Simulation summary

gas-phase dissociative ionization e⁻ + SiMe3(OCH2CF3) → SiMe2(OCH2CF3) + CH3⁺ + 2 e⁻ by PBE0-D3(BJ)//ωB97X-D3(BJ) (remark: not checked against measurements) -> thermochemical threshold at 0 K 13.83 eV
the gas-phase dissociative ionization e⁻ + NbS → Nb + S⁺ + 2 e⁻ by CCSD(T)//ωB97X-D3(BJ) (remark: not checked against measurements; some of this molecule's thresholds have a large triples correction) -> thermochemical threshold at 0 K 15.73 eV
dissociative ionization of gaseous SnBr₄ into SnBr₃ + Br⁺ + 2 e⁻ by electron impact by r2SCAN-D4//ωB97X-D3(BJ) (remark: not checked against measurements) -> thermochemical threshold at 0 K 14.70 eV
reaction SOBr₂(g) + e⁻ → SBr₂(g) + O⁻(g) by CCSD(T)//ωB97X-D3(BJ) (remark: not checked against measurements) -> thermochemical threshold at 0 K 2.74 eV
dissociative ionization of gaseous SeH(SH) into Se(SH) + H⁺ + 2 e⁻ by electron impact by ωB97M-V//ωB97X-D3(BJ) (remark: not checked against measurements) -> thermochemical threshold at 0 K 16.29 eV
Cl⁻ formation from gaseous GeH₃Cl by electron-induced ion-pair dissociation, leaving GeH₃⁺ by PBE0-D3(BJ)//ωB97X-D3(BJ) (remark: not checked against measurements) -> thermochemical threshold at 0 K 8.56 eV
PbCl₃⁺ + Cl + 2e⁻ channel in electron ionization of gaseous PbCl₄ by ωB97M-V//ωB97X-D3(BJ) (remark: not checked against measurements) -> thermochemical threshold at 0 K 11.81 eV
gas-phase ion-pair formation e⁻ + ScEtCl2 → ScEtCl⁺ (rearranged) + Cl⁻ + e⁻ by CCSD(T)//ωB97X-D3(BJ) (remark: not checked against measurements) -> thermochemical threshold at 0 K 8.11 eV
electron-attachment-induced H₂O loss from gas-phase Ni(CO)₃(OH₂) giving Ni(CO)₃⁻ by ωB97M-V//ωB97X-D3(BJ) (remark: not checked against measurements) -> thermochemical threshold at 0 K -0.71 eV
gas-phase dissociative ionization e⁻ + HfCl(NMe2) → Hf(NMe2)⁺ + Cl + 2 e⁻ by B2GP-PLYP-D3(BJ)//ωB97X-D3(BJ) (remark: not checked against measurements; the spin-orbit correction may lower a closed shell slightly too much) -> thermochemical threshold at 0 K 11.10 eV
gas-phase dissociative ionization e⁻ + SiH3(OSiMe3) → SiH2(OSiMe3) + H⁺ + 2 e⁻ by CCSD(T)//ωB97X-D3(BJ) (remark: not checked against measurements) -> thermochemical threshold at 0 K 17.55 eV
WCl₃⁺ + Cl + 2e⁻ channel in electron ionization of gaseous WCl₄ by ωB97M-V//ωB97X-D3(BJ) (remark: not checked against measurements; a ground state's spin is unsure) -> thermochemical threshold at 0 K 12.11 eV
the gas-phase dissociative electron attachment e⁻ + SiBr2I2 → SiBrI2 + Br⁻ by r2SCAN-D4//ωB97X-D3(BJ) (remark: not checked against measurements) -> thermochemical threshold at 0 K 0.19 eV
gas-phase dissociative electron attachment e⁻ + GaH2(OEt) → GaH2 + OEt⁻ by PBE0-D3(BJ)//ωB97X-D3(BJ) (remark: not checked against measurements) -> thermochemical threshold at 0 K 2.32 eV
H⁻ formation from gaseous RuH(PF₃)₂ by electron-induced ion-pair dissociation, leaving Ru(PF₃)₂⁺ by PBE0-D3(BJ)//ωB97X-D3(BJ) (remark: not checked against measurements) -> thermochemical threshold at 0 K 9.30 eV
gas-phase DEA reaction GeCl₂(OH) + e⁻ → GeCl(OH)⁻ + Cl by r2SCAN-D4//ωB97X-D3(BJ) (remark: not checked against measurements) -> thermochemical threshold at 0 K 1.17 eV
Cl⁻ formation from gaseous AlCl₂(AsH₃) by electron-induced ion-pair dissociation, leaving AlCl(AsH₃)⁺ by ωB97M-V//ωB97X-D3(BJ) (remark: not checked against measurements) -> thermochemical threshold at 0 K 7.38 eV
gas-phase dissociative ionization e⁻ + GeCl2(NEt2) → GeCl2 + NEt2⁺ (rearranged) + 2 e⁻ by PBE0-D3(BJ)//ωB97X-D3(BJ) (remark: not checked against measurements) -> thermochemical threshold at 0 K 6.40 eV
reaction SnH₃(SiH₃)(g) + e⁻ → SnH₂(SiH₃)(g) + H⁻(g) by B2GP-PLYP-D3(BJ)//ωB97X-D3(BJ) (remark: not checked against measurements) -> thermochemical threshold at 0 K 2.55 eV
gas-phase dissociative electron attachment e⁻ + BMe(NH2)2 → BMe(NH2)⁻ + NH2 by r2SCAN-D4//ωB97X-D3(BJ) (remark: not checked against measurements) -> thermochemical threshold at 0 K 5.29 eV
the gas-phase ion-pair formation e⁻ + SiOBr2 → SiBr2⁺ + O⁻ + e⁻ by r2SCAN-D4//ωB97X-D3(BJ) (remark: not checked against measurements) -> thermochemical threshold at 0 K 13.11 eV
gas-phase DEA reaction CrI₂ + e⁻ → CrI⁻ + I by ωB97M-V//ωB97X-D3(BJ) (remark: not checked against measurements; a ground state's spin is unsure) -> thermochemical threshold at 0 K 1.05 eV
gas-phase dissociative ionization e⁻ + Zr(NMe2)(OH)3 → Zr(OH)3⁺ + NMe2 + 2 e⁻ by r2SCAN-D4//ωB97X-D3(BJ) (remark: not checked against measurements) -> thermochemical threshold at 0 K 9.79 eV
gas-phase dissociative ionization e⁻ + InCl2(dmae) → InCl(dmae)⁺ + Cl + 2 e⁻, dmae: 2-dimethylaminoethoxo by r2SCAN-D4//ωB97X-D3(BJ) (remark: not checked against measurements) -> thermochemical threshold at 0 K 10.56 eV
the gas-phase dissociative ionization e⁻ + Al(CH2SiMe3)Cl2 → Al(CH2SiMe3)Cl + Cl⁺ + 2 e⁻ by PBE0-D3(BJ)//ωB97X-D3(BJ) (remark: not checked against measurements) -> thermochemical threshold at 0 K 17.95 eV
the gas-phase dissociative electron attachment e⁻ + C6H5F → Ph + F⁻, parent molecule: fluorobenzene by B2GP-PLYP-D3(BJ)//ωB97X-D3(BJ) (remark: not checked against measurements) -> thermochemical threshold at 0 K 2.05 eV
gas-phase dissociative ionization e⁻ + ZrCl(NMe2) → ZrCl + NMe2⁺ + 2 e⁻ by ωB97M-V//ωB97X-D3(BJ) (remark: not checked against measurements; unsure, as CCSD(T) disagrees; a ground state's spin is unsure; the ion is taken intact, though it has a lower isomer) -> thermochemical threshold at 0 K 12.78 eV
gas-phase dissociative ionization e⁻ + Ir(Me-amd)(C2H4) → Ir(Me-amd)⁺ + C2H4 + 2 e⁻, Me-amd: N,N'-dimethylacetamidinato by r2SCAN-D4//ωB97X-D3(BJ) (remark: not checked against measurements) -> thermochemical threshold at 0 K 8.66 eV
gas-phase dissociative ionization e⁻ + Ir(MeCp)(CO)2 → Ir(CO)2⁺ + MeCp + 2 e⁻ by ωB97M-V//ωB97X-D3(BJ) (remark: not checked against measurements; a ground state's spin is unsure) -> thermochemical threshold at 0 K 12.48 eV
the gas-phase dissociative ionization e⁻ + ReMe → Re + CH3⁺ + 2 e⁻ by B2GP-PLYP-D3(BJ)//ωB97X-D3(BJ) (remark: not checked against measurements) -> thermochemical threshold at 0 K 11.84 eV
dissociative ionization of gaseous TeCl(NCO) into Te(NCO) + Cl⁺ + 2 e⁻ by electron impact by r2SCAN-D4//ωB97X-D3(BJ) (remark: not checked against measurements) -> thermochemical threshold at 0 K 15.59 eV
gas-phase ion-pair formation e⁻ + MoCl4(PMe3) → MoCl3(PMe3)⁺ + Cl⁻ + e⁻ by ωB97M-V//ωB97X-D3(BJ) (remark: not checked against measurements) -> thermochemical threshold at 0 K 6.37 eV